formula; case; theory; remark; E_a(from adsorbed state, 250 °C) in the Arrhenius rate law [eV]; lg(A/s⁻¹) for the forward reaction of the adsorbed reactant, T = 250 °C; lg(k/s⁻¹) for the reaction starting from the adsorbed state, 250 °C; log10 of the rate constant of the reverse reaction in s⁻¹ at 250 °C; log10 of the reactive sticking probability at 250 °C
a-SiO2 (4.1 OH/nm²); "reaction Ru(tmm)(CO)3 → Ru(tmm)(CO)2* + CO (Ru(tmm)(CO)3 = tricarbonyl(trimethylenemethane)ruthenium) at a full inhibitor layer of HCOOH (bound by HCOOH + OH* → CHO2* + H2O; 4.1 per nm²), 1.45 nm² cell, gas at 10 Pa"; transition-state theory on r²SCAN+rVV10; "not checked against measurements; an unconfirmed saddle; one patch of a glass that a learned potential made; the slab has a lower form; with estimated vibrations"; 1.76; 11.9; -5.0; 11.8; -18.5